First-principles data

- GaIn3Se3S (P3m1, #156), neutral Se-on-S antisite, 32-atom cell, from the pure elements: r2SCAN+D4 (remark: doubtful: it includes the strain energy of another functional's geometry) energy of formation 0.2 eV
- MoPO5 (P4/n, #85), neutral P-on-Mo antisite, 28-atom cell, from the pure elements: PBE (remark: doubtful: it includes the strain energy of another functional's geometry) energy of formation 2.2 eV
- CdZnSSe (R3m): r2SCAN+D3(BJ) V/N 24 Å^3/atom
- CoGa, thin (110)-oriented layer, about 12 Å thick: PBE a-axis lattice constant 2.883 Å, cell parameter along the b axis 4.077 Å, ⟨d_NN⟩ 2.457 Å, distance between the outermost atomic planes 10.59 Å
- cobalt diphosphide (P21/c, #14), (1 0 0) surface plane, 10.1 Å film: r2SCAN E_vac − E_VBM 5.3 eV
- iridium monosilicide, thin (100)-oriented layer, about 8 Å thick, with C for the outermost Si: r2SCAN (remark: doubtful) average DOS within approximately ±0.2 eV of the Fermi level 0.294 states/eV per atom
- MnS2 (Pa-3), neutral Mn vacancy, 24-atom cell: SCAN average DOS within approximately ±0.4 eV of the Fermi level 0.294 states/eV per atom, spin polarization P close to the Fermi level -98.88 %, net spin magnetic moment per cell 8.999 μ_B, maximum site-projected spin moment 1.471 μ_B
- LiMgP (P-62m, #189): PET-OMat-S+D3(BJ) (machine-learned potential) V/N 15 Å^3/atom